Simulation summary

D022 titanium trialuminide (I4/mmm), substitutional Mn impurity at the Ti site, 1 in 9 | HISS | electronic DOS in a window of about ±0.4 eV centered on the Fermi energy 0.311 states/eV per atom | DOS spin polarization near EF -9.56 % | largest on-site spin moment 3.782 Bohr magnetons
CIn2Y6 (Fm-3m), (111) slab, 16.8 Å film | optB88-vdW | electron work function 3.8 eV
GaInO6W (P-421m) | r²SCAN+rVV10 | formation energy -2.1 eV atom⁻¹
Al3Cr2 (P4132), (001) slab, 6.5 Å film | DFT (r2SCAN) (remark: doubtful) | electronic DOS in a window of about ±0.2 eV centered on the Fermi energy 0.560 states/eV per atom | DOS spin polarization near EF -4.65 % | largest on-site spin moment 3.091 Bohr magnetons
ordered Ge0.75Si0.25 (Pmc21), substitutional As impurity at the Ge site (site 3 of 3), 1 in 24 | TASK | calculated widest DOS gap near the Fermi level EF 0.597 eV | calculated energy separation between the highest filled and lowest empty states 0.000 eV
HLuTe (P-6m2), (11-20) slab, 5.8 Å film | DFT (r2SCAN) | surface energy 0.9 J m⁻²
Ga2Al4P3As3 (Pmm2) | hybrid DFT (HSE06) | calculated widest DOS gap near the Fermi level EF 2.015 eV | calculated energy separation between the highest filled and lowest empty states 2.015 eV
Au8Ga2Sb (C2/m) | DFT-LDA | formation energy -0.1 eV atom⁻¹
Al2CuPt2 (P4/mbm), substitutional Fe impurity at the Pt site, 1 in 12 | DFT (PBEsol) | electronic DOS in a window of about ±0.4 eV centered on the Fermi energy 0.284 states/eV per atom
zirconium germanate (ZrGeO4) (C2/c) | DFT (r2SCAN) | unit-cell parameter a 6.897 Å | lattice parameter b 10.59 Å | unit-cell parameter c 4.878 Å
Nb5Si3 (P63/mcm), K substituting for Nb (8-fold site), 1 in 20 | r²SCAN+SOC | substitution energy 6.4 eV
TaW (Fd-3m), (311) slab, 3.9 Å film | hybrid DFT (HSE06) | electron work function 3.8 eV
C2FeY2 (C2/m), (001) slab, 11.3 Å film | DFT (PBEsol) | nearest-neighbor distance averaged over all atoms 2.030 Å | height difference between the highest and lowest nuclei in the film 10.03 Å | shortest nearest-neighbor distance 1.764 Å
BiSbAs2 (Pm), Si substituting for As (next to 2 Bi and 4 Sb), 1 in 16 | hybrid DFT (HSE06) | electronic DOS in a window of about ±0.4 eV centered on the Fermi energy 0.134 states/eV per atom
Co2InNi2Sb (P-6m2), (11-20) slab, 4.2 Å film | DFT (r2SCAN) (remark: not the ground state) | net magnetization 0.8 Bohr magnetons per atom
NbPt2 (Immm), (100) surface, 5.6 Å film | DFT (PBEsol) | surface energy 2.6 J m⁻²
Sc3GeS2 (P-3m1), (11-20) surface, 5.6 Å film | r²SCAN+SOC (remark: doubtful: it includes the strain energy of another functional's geometry) | surface energy 1.4 J m⁻²
AlLaPt (Pnma), (001) slab, 11.7 Å film | DFT (r2SCAN) (remark: doubtful: it includes the strain energy of another functional's geometry) | surface energy 1.3 J m⁻²
C4OZr8 (P-4m2), neutral C vacancy (site 3 of 3), 26-atom cell | hybrid DFT (HSE06) | electronic DOS in a window of about ±0.4 eV centered on the Fermi energy 0.432 states/eV per atom
Pt3AuSb8 (R-3), (0001) surface, 3.8 Å film | DFT (r2SCAN) | surface energy 0.6 J m⁻²
MgMoZr2 (P4/mmm) | GAM | electronic DOS in a window of about ±0.4 eV centered on the Fermi energy 0.976 states/eV per atom
GaGeLaZn2 (P4/nmm) | DFT (PBEsol) | electronic DOS in a window of about ±0.4 eV centered on the Fermi energy 0.257 states/eV per atom
V4NiGa (Cmmm) | r²SCAN+rVV10 | formation energy -0.3 eV atom⁻¹
K2NiF4-type potassium tetrafluorocobaltate(II), (001) slab, 13.0 Å film | DFT (r2SCAN) | electron work function 2.6 eV